Computed values

crystal, system, functional, remark, result
amorphous SiO₂ with 4.1×10¹⁴ OH/cm², "reaction WF6 → WF5* + F* at a full inhibitor layer of (dimethylamino)trimethylsilane (bound by SiMe3(NMe2) + H* → SiC3H9* + C2H7N; 2.8 per nm²), less one molecule per cell,, 1.45 nm² supercell", rev-vdW-DF2//r2SCAN+rVV10, not checked against measurements; an unconfirmed saddle; one patch of a glass that a learned potential made; the slab has a lower form, "transition-state energy relative to the separated reactants 0.49 eV; E_TS − E_IS, with the adsorbed state as initial state (IS) 0.80 eV; shift of the transition-state energy by the inhibitor, inhibited less uninhibited surface, each at its best site -0.06 eV"
amorphous form of InGaZnO₄, "In atom (bonded to 6 O at 2.13 to 2.20 Å), defect-free quenched configuration #7", r2SCAN with semicore states, "such values missed their lab check, which had only other elements; a learned potential made the glass", quadrupole coupling constant C_Q of ¹¹⁵In 213 MHz
F interstitial at the asymmetric 70° (10 -6 -4 1)/(8 -6 -2 -9) grain boundary in hcp Ru, "site ranked 1 of 79 by stability with a machine-learned interatomic potential (1 = most stable), 0.99 solute atoms/nm²", RPBE, not checked against measurements; the solute changed the boundary's structure, "segregation energy, E_seg = E(segregated) − E(most stable site in bulk Ru) -2.46 eV"
a free-standing (211) film of 5 cation layers cut from antipolar orthorhombic (Pbca) HfO2, "indexed on a 10.0 × 5.2 × 5.0 Å cell, with 4 H2O taken up on each face per 89 Å² cell", r2SCAN+rVV10, not checked against measurements; sensitive to the arrangement of H, average bond length in cation layer 1 from the surface with the higher vacuum level 2.135 Å; average bond length in cation layer 2 from the surface with the higher vacuum level 2.132 Å; average bond length in cation layer 3 from the surface with the higher vacuum level 2.132 Å; average bond length in cation layer 4 from the surface with the higher vacuum level 2.132 Å; average bond length in cation layer 5 from the surface with the higher vacuum level 2.130 Å